First-principles data

ordered MgTe₀.₅S₀.₅ [Cmmm, No. 65] by r²SCAN -> bulk modulus B 43 GPa
AgP₂F₁₂, As replacing P (AsP) in a sheet, on 1 of 6 sublattice sites by HSE06 (remark: doubtful: the average over energy may be far from the value at the Fermi level itself, and can even change the other way) -> density of states N(E) averaged over approximately EF ± 0.4 eV 0.174 states/eV per atom
Cd₃SbBr₃ [Pm, No. 6], Li replacing Cd (LiCd) (site 1 of 3), on 1 of 12 sublattice sites by HSE06 (remark: doubtful) -> ΔE_sub -0.67 eV
AgCdPd₁₂Pt₂ [I4/mmm, No. 139] by MACE-MPA-0 (machine-learned potential) -> atomic volume 15.9 Å³ per atom
Y2C [Fd-3m], (001) surface, 5.1 Å film by GGA-PBEsol -> surface energy per unit area 0.97 J m⁻²
Pt₆IrFe (100) [I4/mmm, No. 139], 7.7-Å-thick slab by HSE06 -> calculated bandgap 0.00 eV
TbLiSe₂ [R3̄m, No. 166] by HSE06 -> calculated bandgap 2.00 eV
Ti₃CAsN [P3̄m1, No. 164], neutral missing C atom (VC), 48-atom supercell, referenced to the pure elements by r²SCAN -> formation enthalpy 2.58 eV
Nb4Co6SiGe [P-6m2] by PET-OMat-S (machine-learned potential) -> atomic volume 13.1 Å³ per atom
CrMo₂Nb₃C₂N₄ [Cm, No. 8] by GGA-PBEsol -> density of states N(E) averaged over approximately EF ± 0.4 eV 0.363 states/eV per atom
Pd₇Ru [Fm3̄m, No. 225], Mn replacing Ru (MnRu), on 1 of 4 sublattice sites by HISS (remark: doubtful) -> total spin moment ms of the cell 15.34 μ_B
AlZnAg₂Sc₄ [R3̄m, No. 166], neutral Al antisite on the Sc site (AlSc) (8-fold site), 32-atom supercell by r²SCAN -> average outward movement of the atoms coordinating the defect site -0.080 Å, largest host-atom relaxation distance 0.247 Å